DFT results

RPBE//r2SCAN+rVV10 gives the etch step (*NH)(*O)SiF2 + HF(g) → (*NH)SiF3 + *OH (HF breaking the Si-O back bond; once the site has reacted with 1 HF) on amorphous Si$_{2}$N$_{2}$O with surface concentrations [NH$_{2}$] = 1.7 nm⁻², [OH] = 3.4 nm⁻² and [NH] = 3.4 nm⁻² (reactive Si, pre-reaction bond lengths F 1.58, F 1.60, O 1.62, N 1.68 Å, 1.62 Å bond broken, 1.18 nm² supercell) (remark: not checked against measurements; its edge-sharing tetrahedra may be unusually reactive; one patch of a glass that a learned potential made; one site of one small amorphous model; the surface is metastable, as it has a lower form) a reaction energy (from the separated reactants to the product) of 0.04 eV. rev-vdW-DF2//r2SCAN+rVV10 gives the reaction Et* + H* → C2H6 (ligand's removal by adsorbed hydrogen; following C2H6 → Et* + H*) on bare Cu(111) (0.88 nm² cell) (remark: not checked against measurements) a reaction energy (to the separated products) of -0.75 eV, a reaction energy (to the adsorbed products, before desorption) of -0.94 eV and a desorption energy of the gaseous product of 0.19 eV. rev-vdW-DF2//r2SCAN+rVV10 gives the etch step *NbBr2 + *Br → NbBr3(g) (the Nb is an adatom, and takes Br from the terrace) on Nb(110) with 0.8 Br per nm² on its terrace (1.23 nm² cell) (remark: not checked against measurements; the open-shell product is less sure) a reaction energy (to the separated products) of 6.12 eV and a desorption energy of the gaseous product of 5.74 eV. rev-vdW-DF2//r2SCAN+rVV10 gives the reaction CoCp2 → Co(C5H5)* + C5H5* (dissociative adsorption) on bare TiN(100) facet (in-plane supercell area 1.16 nm²) (remark: not checked against measurements) a reaction energy (from the separated reactants to the product, at the best site found) of -2.64 eV. optB88-vdW//rev-vdW-DF2 predicts that *N$_{2}$H$_{4}$ → *NH$_{2}$NH + *H on C$_{2}$H$_{5}$*-precovered Ru(0001), 5.9 C$_{2}$H$_{5}$* nm⁻² (slab cell with a surface area of 1.02 nm²) (remark: not checked against measurements) has a reaction energy (each species adsorbed separately) of -0.88 eV. r2SCAN+rVV10//rev-vdW-DF2 predicts that the reaction AlH2(Cp)* → AlH2* + (Cp)* on Al-terminated NiAl(100) (remark: this method puts whole depositions too far uphill; an adsorbate's ring lies on the surface, and has nearly left its metal) has a reaction energy (each species adsorbed separately) of -0.39 eV. rev-vdW-DF2 gives the decomposition of CH$_{3}$OH* to CH$_{2}$OH* + H* over Rh(211) in the presence of coadsorbed cyclopentadienyl (Cp) at 1.7 nm⁻² (slab cell with a surface area of 1.78 nm²) (remark: not checked against measurements; the search may have missed a lower arrangement of the layer) a reaction energy (each species adsorbed separately) of -0.40 eV. RPBE//rev-vdW-DF2 gives the reaction CH3CCH2* → CH2CCH2* + H* on Mo/Si-terminated tetragonal MoSi2(110) (remark: not checked against measurements) a reaction energy (each species adsorbed separately) of 0.08 eV. rev-vdW-DF2 on r2SCAN+rVV10 geometries predicts that the reaction C=C + HBr → C(Br)-CH of one molecule with one C=C bond in a-C:H with 36 at.% H (modeled as C$_{96}$H$_{54}$) (3-bond average, typical sites) (remark: the same calculation in r2SCAN+rVV10 missed its lab check on reaction energies; the glass is a bond-switching model; many such bonds gave no path) has a reaction energy (from the free gas and the empty glass, negative if favourable) of 1.23 eV. r2SCAN+rVV10//rev-vdW-DF2 predicts that the reaction Co(EtCp)* → Co* + (EtCp)* on Co/Si-terminated CoSi2(110) (remark: this method puts whole depositions too far uphill) has a reaction energy (each species adsorbed separately) of -0.31 eV. r2SCAN on r2SCAN+rVV10 geometries gives the reaction P-O + HCl → P-Cl + H-O of one molecule with one P-O bond in B- and P-doped silica glass with B:P:Si = 3:2:14 (simulated as Si$_{28}$B$_{6}$P$_{4}$O$_{75}$) (at one P–O–Si linkage of 122° chosen for a low-energy product, scissile bond 1.58 Å, 4 O around the attacked P, 1 P and 1 Si around the leaving O) (remark: the same calculation in r2SCAN+rVV10 missed its lab check on reaction energies; the glass is a bond-switching model; other bonds change too; the molecule splits at another bond first) a reaction energy (from the free gas and the empty glass, negative if favourable) of 0.12 eV. RPBE//rev-vdW-DF2 gives the loss of one O atom from adsorbed CF$_{3}$CO to the Ir(111) surface, leaving CCF$_{3}$* and O*, at an oxygen precoverage of 5.8 atoms per nm² (slab cell with a surface area of 1.03 nm²) (remark: not checked against measurements) a reaction energy (each species adsorbed separately) of 0.47 eV.